Computed values

* In4TeSe2S (space group Pm), neutral In-on-Te antisite (site 1 of 2), 32-atom cell: rVV10 calculated gap between filled and empty levels 0.000 eV
* LiZn2GaO4 (space group I-42m, #121), neutral zinc monovacancy (VZn), 32-site supercell: GW (G₀W₀@r2SCAN) calculated gap between filled and empty levels 1.729 eV
* In7GaP7Sb (space group Cm, #8), neutral antimony antisite on the phosphorus site (SbP) (site 5 of 7), 32-site supercell: SG4 calculated gap between filled and empty levels 0.040 eV
* MnCr2Se4 (space group P-1), neutral Mn vacancy, 28-atom cell: optPBE-vdW (remark: doubtful: the moment doesn't fit the electron count, so bands are partly filled on this k-mesh) calculated gap between filled and empty levels 0.000 eV
* gamma-GaSe (space group R3m), Si substituting for Se (site 2 of 2), 1 in 14: rVV10 calculated gap between filled and empty levels 0.000 eV
* Mo2STe3 (space group P-6m2, #187), substitutional tungsten on the molybdenum site (WMo) (site 1 of 3), site fraction 1/12: optB86b-vdW calculated gap between filled and empty levels 0.000 eV
* Al3P2As (space group P-4m2, #115), neutral aluminum monovacancy (VAl) (site 2 of 4), 48-site supercell: HSE06 calculated gap between filled and empty levels 0.000 eV
* Sn2Ge3SiN8 (space group Imm2), neutral Sn vacancy, 28-atom cell: HSE06 calculated gap between filled and empty levels 0.000 eV, net spin moment of the cell 4 μB, largest spin moment on one atom 0.579 μB
* Fr2PdBr6 (space group Fm-3m, #225), substitutional cobalt on the palladium site (CoPd), site fraction 1/4: HSE06+SOC calculated gap between filled and empty levels 1.104 eV, net spin moment of the cell 1.006 μB, largest orbital moment on one atom, in size 1.087 μB
* černýite (CCdTS), substitutional silver on the copper site (AgCu), site fraction 1/8: HSE06 calculated gap between filled and empty levels 1.123 eV
* Mg2HgZnTe4 (space group P-4m2, #115), substitutional gallium on the zinc site (GaZn), site fraction 1/4: LDA calculated gap between filled and empty levels 0.000 eV
* Cs2TaSI5 (space group I4mm, #107), substitutional bromine on the sulfur site (BrS), site fraction 1/4: DD-RSH-CAM calculated gap between filled and empty levels 2.029 eV, net spin moment of the cell 1 μB, largest spin moment on one atom 0.763 μB
* antiperovskite Sr3SnO (space group Pm-3m, #221): HSE06 calculated gap between filled and empty levels 0.196 eV, calculated widest gap near the Fermi level 0.259 eV
* 2H-tungsten telluride (space group P6_3/mmc, #194), substitutional sodium on the tungsten site (NaW), site fraction 1/8: rVV10 calculated gap between filled and empty levels 0.000 eV
* anti-ReO3 cuprous nitride, substitutional molybdenum on the copper site (MoCu), site fraction 1/24: r2SCAN (remark: doubtful: the moment doesn't fit the electron count, so bands are partly filled on this k-mesh) calculated gap between filled and empty levels 0.000 eV
* Hg7Se2Te5 (space group P1, #1): HSE06 calculated gap between filled and empty levels 0.000 eV
* KPbP (space group P63mc), C substituting for P, 25% C: LDA calculated gap between filled and empty levels 0.000 eV
* SrLaAgSTe2 (space group Cmcm, #63), substitutional arsenic on the tellurium site (AsTe), site fraction 1/12: HSE06 calculated gap between filled and empty levels 0.000 eV
* Ga6AlAs5Sb2 (space group P1, #1), substitutional selenium on the antimony site (SeSb) (next to 3 Al and 1 Ga), site fraction 1/6: optB88-vdW calculated gap between filled and empty levels 0.000 eV
* wurtzite indium(III) antimonide: optB86b-vdW calculated gap between filled and empty levels 0.000 eV
* Pb3TiO5 (space group P2_1, #4), substitutional silver on the lead site (AgPb) (site 2 of 3), Ag doping level: 8.33%: DD-r2SCANH calculated gap between filled and empty levels 2.136 eV, net spin moment of the cell 1 μB, largest spin moment on one atom 0.501 μB
* AgCuHgGeS4 (space group I-4), As substituting for S, 1 in 16: vdW-DF2 calculated gap between filled and empty levels 0.000 eV
* Cu3PS2Se2 (space group Pmn2_1, #31), substitutional antimony on the selenium site (SbSe) (site 1 of 2), site fraction 1/8: PBEsol+D3(BJ) (remark: doubtful: the moment doesn't fit the electron count, so bands are partly filled on this k-mesh) calculated gap between filled and empty levels 0.000 eV
* Zn8S3Se2Te3 (space group Pm, #6), substitutional antimony on the selenium site (SbSe) (site 2 of 2), site fraction 1/4: r2SCAN calculated gap between filled and empty levels 0.000 eV